Computed values

- an extra Br atom in amorphous Ta36Si14N50, mean over cells, without zero-point energy: DFT-r2SCAN (remark: not checked against measurements; a most stable site has a host atom moved to another place, and a lower one may have been missed; the glass itself settled at a site, which makes this unsure; a learned potential made the glass) lowest site solution energy per atom referenced to gaseous Br2 0.04 eV
- hydroxylated m-HfO2(-111) slab with 2.3 singly coordinated and 2.3 bridge-bonded OH groups per nm² of surface, surface O atom (bonded to Hf, and to W of the adsorbate; accepting an H bond from O; level with the adsorbate-free surface's top heavy atom) beside the adsorbed product of the step O-W(NtBu)2(NMe2)* + H2O → O-W(NtBu)2(OH)* + HNMe2 (earlier: W(NtBu)2(NMe2)2 binds at O-H and loses NMe2 as HNMe2), coverage 0.76 per nm²: HSE06 ΔSCF on r2SCAN+rVV10 geometries (remark: its lab check passed, but had no case like this; the product may have lower forms) O 1s BE (vs. E_vac of the adsorbate-free surface, one-point calibration to experiment) 535.42 eV, O 1s core-level shift with respect to the substrate line 0.23 eV
- reaction Ti(CH3)(Cp)* → Ti(CH3)* + (Cp)* on Si/Ti-terminated C54-TiSi2(131) (axes a < b < c): RPBE//rev-vdW-DF2 (remark: the saddle has no imaginary mode on a rigid slab; the surface itself rearranges; the barrier may be too low, as DFT didn't follow the whole path; a much lower path may exist; DFT didn't follow the whole path) reaction barrier measured from the adsorbed reactant 2.01 eV
- α-cristobalite SiO2 cut along the (101) plane and hydroxylated to 4.9 Q³ Si–OH groups per nm², etch step (*O)3Si(NH2) + HCl(g) → (*O)3SiCl + NH3(g) (HCl replacing NH2), 1.63 nm² cell: transition-state theory on HSE06-D3(BJ)//r2SCAN+rVV10 (remark: r2SCAN+rVV10 missed its lab check on barriers; a higher saddle may lie on the way; the saddle covers only a later part of the step) log10 of the elementary-step rate per free surface site in s⁻¹ from the gas at p = 1 Torr and T = 250 °C 1.9, log10 of the elementary-step rate per free surface site in s⁻¹ from the gas at p = 1 Torr and T = 600 °C 2.2, log₁₀[k(25 °C)/s⁻¹] for reaction from the adsorbed complex -0.5, log₁₀[k(250 °C)/s⁻¹] for reaction from the adsorbed complex 5.5, log₁₀[k(600 °C)/s⁻¹] for reaction from the adsorbed complex 8.8